Computed values

Q: What does ωB97X-D3(BJ) give for gaseous Ru(CO)3(OH2) (name: aquatricarbonylruthenium)?
A: The largest ∠C–Ru–O is 173 degrees.

Task: estimate the ωB97X-D3(BJ) result for gaseous Ru(CO)4(thf) (name: tetracarbonyl(tetrahydrofuran)ruthenium).
Answer: largest ∠C–Ru–O 179 degrees